Within HSE06 hybrid DFT, CaMg$_{2}$F$_{6}$ (space group P6$_{3}$/mcm, #193) is found to have a computed lowest direct bandgap of 9.51 eV.

Within HSE06 hybrid DFT, CuNiTe$_{2}$O$_{8}$ (space group P2$_{1}$/c, #14) is found to have a computed lowest direct bandgap of 2.67 eV and a D$_{calc}$ of 6.33 g/cm3.

Within HSE06 hybrid DFT, Ca2MnO3 (space group Fddd) is found to have a computed lowest direct bandgap of 4.43 eV and a D$_{calc}$ of 3.97 g/cm3.

CsRbO (space group R-3m) was studied in HSE06 hybrid DFT, where its computed lowest direct bandgap equals 2.22 eV, its D$_{calc}$ equals 3.94 g/cm3 and its E$_{hull}$ (compound itself excluded from the hull) equals 6 meV atom⁻¹.